First-principles data

Compound & Case & Theory & Remark & QCC C_Q for Zn-67 [MHz] \\
\hline
amorphous InGaZnO4 & Zn atom (bonded to 3 O; to 4 O without the defect; 2.61 Å from the defect) at an O vacancy holding one H (charge +1; as H on metal; the missing O was bonded to 2 In and 1 Zn; nearest metals In at 2.0 Å, In at 2.2 Å, Zn at 2.6 Å, Ga at 3.4 Å and Ga at 3.6 Å) & LAK on r2SCAN geometries & such values missed their lab check; a learned potential made the glass; includes a lasting rearrangement of the glass & 53.7 \\